DFT results

Ga₂Ni₂Ca (100) (space group I4/mmm, No. 139), slab thickness = 4.1 Å by DFT (LDA) → electron work function 3.07 eV
ordered Sr₀.₅Ca₁.₅RuGa (space group Cm, No. 8) by DFT-HSE06 → calculated bandgap 0.00 eV
HgCs₂F₆ (space group Fm3̄m, No. 225) by DFT-PBEsol → volume per atom 20.8 A^3/atom
Ti₂C (112̄0) (space group P3̄m1, No. 164), slab thickness = 9.1 Å by AM05 → surface energy γ 2.95 J m-2
SnRbSe₂S (space group P1̄, No. 2), Te substituting for S, dopant: Te, 25% by DFT-PBEsol → calculated widest DOS gap near the Fermi level EF 1.017 eV, calculated HOMO-LUMO gap 1.017 eV
TiLiSi₂O₆ (001) (space group C2/c, No. 15), slab thickness = 5.0 Å by DFT-r2SCAN → magnetization M 0.10 μ_B/atom
CuZrSc₄ (space group P4/mmm, No. 123), neutral O interstitial defect, 24-site supercell by r2SCAN+rVV10 → average DOS within approximately ±0.4 eV of the Fermi level 1.114 states/eV per atom
ordered InAs₀.₁₂₅P₀.₂₅Sb₀.₆₂₅ (space group Cm, No. 8) by PET-MAD-S 1.6+D3(BJ) (machine-learned potential) → ΔHf -0.23 eV per atom
Mn₂MgO₈, ultrathin sheet by PBEsol+U → calculated widest DOS gap near the Fermi level EF 1.970 eV, calculated HOMO-LUMO gap 1.970 eV
Al₁₂Sr (space group C2/m, No. 12), Zn substituting for Al (site 3 of 3), sublattice concentration 1/24 by BEEF-vdW → average DOS within approximately ±0.4 eV of the Fermi level 0.415 states/eV per atom
MgZrRh (space group P4/nmm), (100) surface, 16.2 Å film by DFT-r2SCAN → average nearest-neighbor distance ⟨dNN⟩ 2.724 Å, film thickness measured between the outermost atomic centers 15.00 Å, minimum interatomic distance 2.583 Å
MgSr₂Ba (space group C2/m, No. 12), Ag substituting for Mg, sublattice concentration 1/8 by SevenNet-l3i5 (machine-learned potential) → substitutional energy -0.40 eV
Pd4Al (space group P213), Ni substituting for Pd (site 1 of 2), 3.12% Ni by v2-sregTM → average DOS within approximately ±0.4 eV of the Fermi level 0.710 states/eV per atom
rock-salt LaSb (space group Fm3̄m, No. 225), neutral H interstitial defect, 32-site supercell by DFT-r2SCAN → displacement d_max of the most displaced host atom 0.197 Å
Al₃Cu₂ (space group P3̄m1, No. 164), Ta substituting for Al (6-fold site), sublattice concentration 1/27 by OFR2 → average DOS within approximately ±0.4 eV of the Fermi level 0.329 states/eV per atom
FeCaC (space group P4/nmm, No. 129) by DFT-PBEsol (remark: without LO-TO splitting) → highest Γ-point phonon frequency 607 1/cm
ordered Ta₀.₈Nb₀.₂ (space group I4/m, No. 87), neutral Ta-on-Nb antisite, 25-site supercell, μ_Nb at the Nb-rich limit by TM (remark: doubtful: it includes the strain energy of another functional's geometry) → E_form 0.03 eV
NaCsPo (space group P4/nmm, No. 129) by HSEsol → conduction-band effective mass 0.19 m₀
Cd4HgSSe4 (space group Imm2), (100) surface, 4.3 Å film by BLYP (remark: doubtful: it includes the strain energy of another functional's geometry) → surface energy γ 0.17 J m-2
TiBaO₃ (space group P2₁/m, No. 11) by GW (G0W0 from r2SCAN) → calculated bandgap 5.70 eV; vs experimental value: TiBaO3 (tetragonal, P4mm): band gap 3.3 eV
VSe₂ (space group R3m, No. 160), ultrathin sheet, 1 layer thick by HISS → electron affinity (EA) 5.63 eV
CaRhSb2 (space group P4/nmm), (101) surface, 7.9 Å film by DFT-r2SCAN (remark: doubtful) → average DOS within approximately ±0.2 eV of the Fermi level 0.230 states/eV per atom
MoSTe (space group Pnma), Sb substituting for S, 1 in 8 by r2SCAN+D3(BJ) → length of lattice vector a 13.95 Å, b 3.361 Å, c-axis lattice parameter 5.745 Å, avg. dopant–NN distance (3 neighbors) 2.768 Å, volume change per atom 1.219 %
LiB₆C (space group Amm2, No. 38), neutral vacant B site (site 3 of 5), 64-site supercell by DD-RSH-CAM (remark: doubtful: the run may have ended in a false, metastable or unconverged electronic or spin state) → calculated widest DOS gap near the Fermi level EF 0.577 eV, calculated HOMO-LUMO gap 0.000 eV, total spin moment ms of the cell 0.000 Bohr magnetons, maximum site-projected spin moment 0.000 Bohr magnetons
Mo₅Sc (space group Cmmm, No. 65) by optPBE-vdW → average DOS within approximately ±0.2 eV of the Fermi level 0.606 states/eV per atom
BaH5O3Cl (space group P4/nmm), Y substituting for Ba, 1 in 4 by HSE06+D3(BJ) (remark: doubtful: it includes the strain energy of another functional's geometry) → substitutional energy 2.90 eV
MnCu₄Te₄ (space group I4̄2m, No. 121) by DFT-HSE06 → magnetization M 0.40 μ_B/atom
CdGeO3 (space group C2/c), (001) surface, 7.9 Å film by N12-SX → electron affinity (EA) 4.84 eV
Pb₄SrS₅ (space group Immm, No. 71) by BEEF-vdW → volume per atom 27.9 A^3/atom
MgTiZn2 (space group Fm-3m), (110) surface, 4.5 Å film by DFT-HSE06 → electron work function 3.79 eV
Au₄Er (space group I4/m, No. 87) by PET-OMat-S (machine-learned potential) → ΔHf -0.62 eV per atom
trigonal BaSi2 (space group P-3m1), neutral Ni interstitial, 54-atom cell, Si-rich by r2SCAN+rVV10 → E_form 0.86 eV